First-principles data

Formula & Case & Method & Mean distance from H to 2 Cu neighbours (for the defect's H, 72-site cell, one k-point) [Å] \\
\hline
cuprite (red copper oxide) & interstitial hydrogen next to an oxygen vacancy defect, charge state -1, C_2v symmetry & PBEsol at r2SCAN's lattice & 1.691 \\